Computed values

At the r2SCAN+rVV10 level, the etch step (*Si)3Si• + CH3F(g) → (*Si)3SiF + CH3(g) (the dangling bond taking F from CH3F) on (111)-oriented silicon in which every top surface atom carries one H atom (simulation cell of 1.15 nm²) shows a change in the cell's outward dipole (at the transition state, from the surface before the step) of 0.38 e Å, a Hirshfeld charge of the reacting Si atom (at the transition state) of 0.08 e, a Hirshfeld charge of the reacting C atom (at the transition state) of -0.01 e, a Hirshfeld charge of the reacting F atom (at the transition state) of -0.12 e and a change in the cell's outward dipole (after the step, with any gaseous product gone, from the surface before the step) of -0.12 e Å.

According to r2SCAN+rVV10, the etch step (*O)2Si(OH)2 + HCOOH(g) → (*O)Si(OCHO)(OH)2 + *OH (HCOOH breaking the Si-O back bond) on hydroxylated α-quartz SiO2(0001) (9.7 geminal silanols/nm²) (simulation cell of 1.44 nm²) has a change in the cell's outward dipole (with the products adsorbed, from the surface before the step) of 0.02 e Å.

At the r2SCAN+rVV10 level, the etch step CH2F2(g) → CH2F (on 1 N) + F (on 1 Si) (CH2F2 breaking its C-F bond) on clean β-Si3N4(0001) surface (simulation cell of 1.50 nm²) (remark: the surface is metastable, as it has a lower form) shows a change in the cell's outward dipole (with the products adsorbed, from the surface before the step) of -0.16 e Å.

According to r2SCAN+rVV10, the etch step (*Ge)(*GeH)(*Si)Si(OH) + H2O(g) + H2O(g) → (*GeH)(*Si)Si(OH)2 + *GeH + H2O(g) (H2O breaking the Si-Ge back bond, with a second H2O as the proton's relay) on (OH + H)/Si0.5Ge0.5(100) (one Si–OH and one Ge–H per dimer, alternate sides of the row) (attack on the 2.39 Å bond of Si, initial distances to O, Si, Ge and Ge of 1.66, 2.36, 2.39 and 2.47 Å respectively, 1.22 nm² slab cell) (remark: one random arrangement of the alloy) has a change in the cell's outward dipole (at the transition state, from the surface before the step) of 0.19 e Å, a Hirshfeld charge of the reacting Ge atom (at the transition state) of -0.07 e, a Hirshfeld charge of the reacting Si atom (at the transition state) of 0.29 e and a change in the cell's outward dipole (after the step, with any gaseous product gone, from the surface before the step) of -0.01 e Å.